Al substituting for Cu at the metastable form of the coincidence interface of Al-terminated θ-CuAl2(001) with Ta-terminated WC-type TaN(0001), antisite coverage of 1 per 1.08 nm², lattice matching 3:15 (surface cells), θ = 15°, ε(TaN) = 0.1%, -3.7% / r2SCAN meta-GGA (remark: this method missed its lab check; an idealized interface, with no sites tried inside the TaN; the clean interface may be only metastable; the fracture surfaces are metastable; a lower, rearranged form on a fracture surface isn't counted; the host has moments that may be an artifact; the conductor would break within itself first) / Rice-Wang change in the work of separation per antisite atom (negative if embrittling) (antisite atom on the CuAl2 fracture surface): 0.54 eV / change in the work of separation per area (antisite atom on the CuAl2 fracture surface): 0.08 J/m²
unsupported 6-cation-layer Hf0.5Zr0.5O2 (001) slab cleaved from the antipolar Pbca phase, uncapped, strained +1.5% along both in-plane axes, Hf and Zr each occupying every other cation plane, face indexed on a 10.0 × 5.2 × 5.1 Å lattice / r2SCAN+rVV10 (remark: not checked against measurements) / spacing between cation layers 1 and 2 (counted from the surface, mean of both faces): 2.510 Å / spacing between cation layers 2 and 3 (counted from the surface, mean of both faces): 2.548 Å / spacing between cation layers 3 and 4 (counted from the surface, mean of both faces): 2.523 Å
InGaZnO4 in a low-density amorphous state at 5.53 g/cm³, O atom (bonded to 3 Ga; 2.45 Å from the defect) at an O vacancy (charge +2; the missing O was bonded to 3 Ga and 1 Zn; nearest metals Ga at 2.1 Å, Zn at 2.3 Å, Ga at 2.4 Å, Ga at 2.4 Å and Ga at 3.1 Å) / HSE06 on r2SCAN geometries (remark: such values missed their lab check; a learned potential made the glass) / quadrupole coupling C_Q of ¹⁷O: 5.93 MHz
a free-standing (001) film of 8 cation layers cut from tetragonal (P42/nmc) HfO2, indexed on a 3.6 × 3.6 × 5.2 Å cell, in-plane lattice relaxed, with areas as cut, bare / PBEsol in Quantum ESPRESSO on r2SCAN+rVV10 geometries (remark: not checked against measurements; the film left that phase as it relaxed, and what it became depends on the search) / excess energy per surface area (mean of both faces, relative to the crystal): 0.859 J/m²